Computed values

amorphous In-Zn oxide (In:Zn = 1:5), Zn atom (bonded to 3 O at 1.89 to 1.97 Å), defect-free, quenched sample 6; r2SCAN with semicore states (remark: such values missed their lab check; a learned potential made the glass); quadrupole coupling C_Q of ⁶⁷Zn 46.8 MHz
non-crystalline Ga-Zn oxide of metal composition Ga:Zn = 2:1, Zn atom (bonded to 3 O and 1 H; to 4 O without the defect; 1.92 Å from the defect) at an O vacancy holding one H (charge +1; as H on metal; the missing O was bonded to 2 Ga and 1 Zn; nearest metals Ga at 1.9 Å, Zn at 2.0 Å, Ga at 2.5 Å, Ga at 2.5 Å and Zn at 3.5 Å); DFT (r2SCAN) (remark: such values missed their lab check; a learned potential made the glass; includes a lasting rearrangement of the glass); quadrupole coupling C_Q of ⁶⁷Zn 41.9 MHz; field-gradient asymmetry η 0.17
non-crystalline Ga-Zn oxide of metal composition Ga:Zn = 1:2, Zn atom (bonded to 4 O at 1.93 to 2.07 Å), no defects, quench #7; r2SCAN with semicore states (remark: such values missed their lab check; a learned potential made the glass); quadrupole coupling C_Q of ⁶⁷Zn 15.8 MHz
amorphous indium gallium zinc oxide with an atomic ratio of In:Ga:Zn = 1:3:6, Zn atom (bonded to 4 O at 1.86 to 2.25 Å), no defects, quench #8; r2SCAN with semicore states (remark: such values missed their lab check; a learned potential made the glass; the sign means little, as η is near 1); quadrupole coupling C_Q of ⁶⁷Zn -35.5 MHz
non-crystalline In-Zn oxide of metal composition In:Zn = 1:2, Zn atom (bonded to 4 O; 3.75 Å from the defect) at an O vacancy holding one H (charge +1; as H on metal; the missing O was bonded to 3 In and 2 Zn; nearest metals Zn at 1.9 Å, In at 2.1 Å, In at 2.5 Å, In at 2.7 Å and Zn at 2.7 Å); HSE06 on r2SCAN geometries (remark: such values missed their lab check; a learned potential made the glass); quadrupole coupling C_Q of ⁶⁷Zn 23.2 MHz
non-crystalline In-Zn oxide of metal composition In:Zn = 1:3, Zn atom (bonded to 4 O; 3.82 Å from the defect) at interstitial H (charge +1; as a hydroxyl; nearest metals Zn at 2.3 Å, Zn at 2.5 Å, In at 2.6 Å, In at 2.9 Å and Zn at 2.9 Å); LAK on r2SCAN geometries (remark: such values missed their lab check; a learned potential made the glass; includes a lasting rearrangement of the glass); quadrupole coupling C_Q of ⁶⁷Zn 20.4 MHz
amorphous Ga-Zn oxide (Ga:Zn = 5:1), Zn atom (bonded to 4 O; 3.23 Å from the defect) at interstitial H (charge -1; as H on metal; nearest metals Ga at 1.6 Å, Zn at 2.0 Å, Ga at 3.1 Å, Zn at 3.1 Å and Zn at 3.2 Å); LAK on r2SCAN geometries (remark: such values missed their lab check; a learned potential made the glass; usually not the lowest form at this charge; includes a lasting rearrangement of the glass); quadrupole coupling C_Q of ⁶⁷Zn -14.4 MHz
non-crystalline Ga-Zn oxide of metal composition Ga:Zn = 1:5, Zn atom (bonded to 4 O; to 5 O without the defect; 2.70 Å from the defect) at an O vacancy holding two H (charge 0; as two H on metals; the missing O was bonded to 1 Ga and 3 Zn; nearest metals Ga at 1.8 Å, Zn at 2.0 Å, Zn at 2.7 Å, Zn at 2.8 Å and Zn at 3.1 Å); DFT (r2SCAN) (remark: such values missed their lab check; a learned potential made the glass); quadrupole coupling C_Q of ⁶⁷Zn 28.4 MHz; field-gradient asymmetry η 0.18
non-crystalline In-Zn oxide of metal composition In:Zn = 2:1, Zn atom (bonded to 4 O; 3.29 Å from the defect) at an O vacancy holding one H (charge -1; as H on metal; the missing O was bonded to 3 In; nearest metals In at 1.8 Å, In at 2.1 Å, In at 2.7 Å, In at 3.5 Å and In at 3.6 Å); HSE06 on r2SCAN geometries (remark: such values missed their lab check; a learned potential made the glass; it may ionize in a larger cell; metals trap two of the electrons, and in HSE06 such forms are almost never as stable as charge +1); quadrupole coupling C_Q of ⁶⁷Zn 22.0 MHz
amorphous indium gallium zinc oxide with an atomic ratio of In:Ga:Zn = 2:1:3, Zn atom (bonded to 4 O at 1.90 to 2.01 Å), no defects, quench #4; r2SCAN with semicore states (remark: such values missed their lab check; a learned potential made the glass); quadrupole coupling C_Q of ⁶⁷Zn 20.0 MHz
amorphous indium gallium zinc oxide with an atomic ratio of In:Ga:Zn = 5:1:6, Zn atom (bonded to 4 O; 3.35 Å from the defect) at interstitial H (charge +1; as a hydroxyl; nearest metals Ga at 2.4 Å, In at 2.6 Å, Zn at 2.9 Å, In at 3.1 Å and In at 3.2 Å); LAK on r2SCAN geometries (remark: such values missed their lab check; a learned potential made the glass); quadrupole coupling C_Q of ⁶⁷Zn -18.5 MHz
amorphous InGaZnO4 (cooled at 270 K/ps), Zn atom (bonded to 4 O; to 5 O without the defect; 1.87 Å from the defect) at an O vacancy (charge +2; the missing O was bonded to 1 In, 1 Ga and 1 Zn; nearest metals Zn at 1.9 Å, In at 2.2 Å, Zn at 2.5 Å, Ga at 3.1 Å and Zn at 3.4 Å); HSE06 on r2SCAN geometries (remark: such values missed their lab check; a learned potential made the glass; includes a lasting rearrangement of the glass); quadrupole coupling C_Q of ⁶⁷Zn 37.1 MHz
amorphous In-Ga-Zn oxide (In:Ga:Zn = 3:1:1), Zn atom (with a share of the trapped electrons; neighbours O at 1.95 and 2.04 Å; H at 1.68 Å; nearest metal In at 2.57 Å; 1.68 Å from the defect) at an O vacancy holding one H (charge -1; as H on metal; the missing O was bonded to 2 In and 2 Zn; nearest metals Zn at 1.7 Å, Zn at 1.9 Å, In at 2.4 Å, Zn at 2.5 Å and Ga at 3.2 Å); HSE06 on r2SCAN geometries (remark: such values missed their lab check; a learned potential made the glass; it may ionize in a larger cell; metals trap two of the electrons, and in HSE06 such forms are almost never as stable as charge +1; includes a lasting rearrangement of the glass); quadrupole coupling C_Q of ⁶⁷Zn -14.9 MHz; field-gradient asymmetry η 0.29
amorphous In-Ga-Zn oxide (In:Ga:Zn = 2:3:1), Zn atom (bonded to 5 O; 3.39 Å from the defect) at an O vacancy (charge 0; the missing O was bonded to 3 In; nearest metals In at 1.8 Å, In at 2.0 Å, In at 2.5 Å, Zn at 3.4 Å and Ga at 3.5 Å); LAK on r2SCAN geometries (remark: such values missed their lab check; a learned potential made the glass; the sign means little, as η is near 1); quadrupole coupling C_Q of ⁶⁷Zn -12.4 MHz
amorphous indium gallium zinc oxide with an atomic ratio of In:Ga:Zn = 3:2:1, Zn atom (bonded to 4 O at 1.90 to 2.03 Å), no defects, quench #8; r2SCAN with semicore states (remark: such values missed their lab check; a learned potential made the glass); quadrupole coupling C_Q of ⁶⁷Zn -23.3 MHz
amorphous indium gallium zinc oxide with an atomic ratio of In:Ga:Zn = 1:1:2, Zn atom (bonded to 4 O; 3.60 Å from the defect) at interstitial H (charge +1; as a hydroxyl; nearest metals Zn at 2.4 Å, Zn at 2.6 Å, Ga at 2.6 Å, In at 2.8 Å and Ga at 2.8 Å); LAK on r2SCAN geometries (remark: such values missed their lab check; a learned potential made the glass); quadrupole coupling C_Q of ⁶⁷Zn 23.1 MHz
non-crystalline Ga-Zn oxide of metal composition Ga:Zn = 1:1, Zn atom (bonded to 4 O at 1.88 to 2.05 Å), no defects, quench #3; LAK on r2SCAN geometries (remark: such values missed their lab check; a learned potential made the glass); quadrupole coupling C_Q of ⁶⁷Zn 16.6 MHz